Within HSE06-D3(BJ)//r²SCAN+rVV10 with a ωB97M-V cluster correction, the reaction Br* + H* → HBr(g) (recombinative desorption) at two neighbouring atoms of a step's edge (Ge-Br and Ge-H) on H-covered Si(001)-(2×1) with unrebonded SB step edges, apart from the reacting sites (slab model with a 4.73 nm² lateral cell) (remark: r2SCAN+rVV10 missed its lab check on barriers; a spin crossing wasn't calculated; a state with two lone dangling bonds may have a lower, spin-polarized form; the saddle may be that of another motion) is found to have an activation barrier of 2.62 eV and a reverse barrier (from the adsorbed products) of 0.03 eV.
Within r²SCAN+rVV10, the etch step (*O)2SiF2 + CF4(g) → (*O)SiF3 + *OCF3 (CF4 breaking the Si-O back bond) on amorphous SiO2 with 4.1 F per nm² (at the Si that starts bonded to F at 1.56, F at 1.58, O at 1.60 and O at 1.61 Å, whose 1.61 Å bond breaks, 1.45 nm² cell) (remark: this method missed its lab check on barriers; one patch of a glass that a learned potential made; one site of one small amorphous model; the surface is metastable, as it has a lower form) is found to have an activation barrier (from the adsorbed state) of 3.16 eV, a transition-state energy (relative to the separated reactants) of 2.83 eV, a reverse barrier of 2.71 eV and an overall barrier (largest rise from any state to a later one) of 3.16 eV.